First-principles data

Compound & Symmetry & Theory & Remark & Result \\
\hline
trigonal Se(10$\bar{1}$0)/cubic SrTiO$_3$(110) junction & - & r2SCAN+rVV10 & - & interface separation energy 0.325 J m⁻²; shortest nearest-neighbour distance across the interface 2.59 angstrom; potential step due to the interface dipole -0.153 eV \\
rhombohedral GeTe(11$\bar{2}$0)/rhombohedral AlF$_3$(11$\bar{2}$0) heterostructure & - & r2SCAN+rVV10 with HSE06 band edges & - & VBM of GeTe relative to AlF$_3$ 7.66 eV; CBM of GeTe relative to AlF$_3$ -2.38 eV \\
film of Pt(111) on SrO-terminated SrTiO$_3$(001) (cubic perovskite structure) & - & r2SCAN+rVV10 with HSE06 band edges & - & Schottky barrier height for electrons 1.96 eV \\
hexagonal Mg(0001)/cubic TiW(111) [bcc (111)] junction, coincidence cell 3 & - & r2SCAN+rVV10 & - & interface separation energy 2.80 J m⁻²; shortest nearest-neighbour distance across the interface 2.75 angstrom; work function difference (Mg minus TiW) -0.656 eV \\
WTe$_2$/MoSi$_2$N$_4$ heterobilayer & - & HSE06 with r2SCAN's spin-orbit shift & - & calculated band gap E$_g$ of MoSi$_2$N$_4$ 2.40 eV; calculated band gap E$_g$ of WTe$_2$ 1.14 eV \\
interface of Al$_x$Ga$_{1-x}$N (x = 0.125) with Al$_x$Ga$_{1-x}$N (x = 0.375), strained to AlN (0001) & - & HSE06+SOC & this method failed a lab check: barrier for holes & VBM of Al$_{0.125}$Ga$_{0.875}$N relative to Al$_{0.375}$Ga$_{0.625}$N 0.237 eV \\
Mn3FeCo4 & P4/mmm & r²SCAN & - & heat of formation -0.16 eV atom⁻¹ \\
HfNi/HfSiO$_4$ & - & r2SCAN with HSE06 band edges & a learned potential made the glass; doubtful & Schottky barrier height for holes 4.80 eV \\